{"compound": "tetragonal Sn3AlPt4La2", "space_group": "#115", "method": "r2SCAN meta-GGA", "unsigned quadrupole coupling constant (QCC) of Al [MHz]": 3.39, "frequency of the uppermost Al NQR line [MHz]": 1.02}
{"compound": "rhombohedral Mg3K2CsH9", "space_group": "#166", "method": "r2SCAN meta-GGA", "energy above hull (E_hull) [meV atom⁻¹]": 34, "cohesive energy [eV atom⁻¹]": 2.22, "calculated density [g/cm^3]": 2.15}
{"compound": "triclinic Mo2AlLiO8", "space_group": "#2", "method": "r2SCAN meta-GGA", "mean net atomic charge of Li from Bader analysis [e]": 0.92, "mean net atomic charge of Al from Bader analysis [e]": 2.61, "mean net atomic charge of Mo from Bader analysis [e]": 2.78, "mean net atomic charge of O from Bader analysis [e]": -1.14}
{"compound": "CuHgSBr", "space_group": "Pmma", "method": "r2SCAN+rVV10", "mean net atomic charge of Cu from Bader analysis [e]": 0.55, "mean net atomic charge of Hg from Bader analysis [e]": 0.58, "mean net atomic charge of S from Bader analysis [e]": -0.56, "mean net atomic charge of Br from Bader analysis [e]": -0.58}
{"compound": "orthorhombic Nb2FeO6", "space_group": "#60", "method": "HSE06 hybrid DFT", "max. abs. magnetic moment per Fe atom (within atomic spheres) [Bohr magnetons]": 3.49, "experimental value": "ordered moment = 3.87 μB (for Fe, 4.2 K)"}
{"compound": "triclinic C2H7N4SBr", "space_group": "#2", "method": "HSE06 hybrid DFT", "computed bandgap [eV]": 4.24}
{"compound": "hexagonal PtLi2", "space_group": "#191", "method": "r2SCAN meta-GGA", "Fermi-level density of states g(EF) in the presence of SOC [per eV per atom]": 0.23, "cohesion energy calculated with SO coupling [eV atom⁻¹]": 3.30}
{"compound": "orthorhombic AlPd2MgBa2", "space_group": "#72", "method": "r2SCAN+rVV10", "mean net atomic charge of Ba from Bader analysis [e]": 1.02, "mean net atomic charge of Mg from Bader analysis [e]": 1.44, "mean net atomic charge of Pd from Bader analysis [e]": -2.42, "mean net atomic charge of Al from Bader analysis [e]": 1.37}
{"compound": "hexagonal BiAg2Sr2As", "space_group": "#187", "method": "r2SCAN+rVV10", "Sr 4d projected DOS at the Fermi level (states/eV per Sr atom)": 0.005, "Ag 4d projected DOS at the Fermi level (states/eV per Ag atom)": 0.004, "Bi 6s projected DOS at the Fermi level (states/eV per Bi atom)": 0.00, "Bi 6p projected DOS at the Fermi level (states/eV per Bi atom)": 0.035, "As 4s projected DOS at the Fermi level (states/eV per As atom)": 0.008, "As 4p projected DOS at the Fermi level (states/eV per As atom)": 0.016}
{"compound": "hexagonal TlMgLi", "space_group": "#194", "method": "r2SCAN meta-GGA", "shortest Li–Tl distance [Å]": 2.79, "dNN(Mg–Mg) [Å]": 3.05}
{"compound": "orthorhombic Rh5W3", "space_group": "#38", "method": "r2SCAN meta-GGA", "C11 [GPa]": 582, "C12 [GPa]": 186, "C13 [GPa]": 204, "C22 [GPa]": 557, "C23 [GPa]": 185, "C33 [GPa]": 518}
{"compound": "rhombohedral La2CaN", "space_group": "#160", "method": "r2SCAN+rVV10", "mean net atomic charge of La from Bader analysis [e]": 0.90, "mean net atomic charge of N from Bader analysis [e]": -1.86}